| Formula | Space group | Case | Functional | Remark | Result |
|---|---|---|---|---|---|
| tetragonal Zr3Sr4O10 | I4/mmm, tetragonal | under uniaxial strain of +2% in the [110] direction, other dimensions fixed | DFT-PBEsol | - | calculated bandgap 3.1 eV |
| orthorhombic V3Ni2Pt3Co | Imm2, orthorhombic | - | DFT-HSE06 | - | DOS within ~0.2 eV of E_F 0.816 states/eV per atom |
| hexagonal Ni3CaSi2 | P6/mmm, hexagonal | - | DFT-PBEsol | - | DOS within ~0.2 eV of E_F 0.624 states/eV per atom; isotropic shear modulus μ (Hill approximation) 77.70 GPa; VRH Young's modulus 197.1 GPa; C11 208.1 GPa; C12 76.65 GPa; C13 108.2 GPa |
| trigonal Al2NbZr3C2 | P3m1, trigonal | under biaxial strain of +1% in the (0001) plane | DFT-HSE06 | - | calculated bandgap 0.0 eV |
| CuO2F | C2221 | -3% biaxial strain in the (001) plane | HSE06+D3(BJ) | doubtful | calculated minimum direct energy gap 0.823 eV |
| Ni2RuTaO6 | R3 | - | LAK | doubtful: it includes the strain energy of another functional's geometry | heat of formation -1.9 eV/atom |
| C8H18N2Te4 | C2/m | - | DFT (LDA) | - | direction-averaged hole mass m_h (harmonic mean) 1.203 m_0 |
| cubic Zn2SiSe4 | Fd-3m, cubic | constrained to the Ni2SiSe4 lattice | DFT-PBEsol | - | average nearest-neighbor distance 2.319 Å; mean bond length between the Zn site and its 6 nearest neighbours 2.491 Å |
| tetragonal In3Cu12Fe | P4/mmm, tetragonal | +4.5% [100] uniaxial strain | DFT-PBEsol | doubtful | strain energy 3.076 meV per atom |
| Pb2Bi2S5 | P3m1 | P3m1 order with 21% unlike pairs | DFT (LDA) | - | calculated bandgap 0.0 eV |
| tetragonal Sn4PdPt | P4/mmm, tetragonal | - | PET-OMat-S (machine-learned potential) | - | heat of formation -0.4 eV/atom |
| β-tridymite SiO2 | P63/mmc | +1.2% shear strain between [1-100] and [0001] | DFT-PBEsol | doubtful | direction-averaged hole mass m_h (harmonic mean) 1.459 m_0 |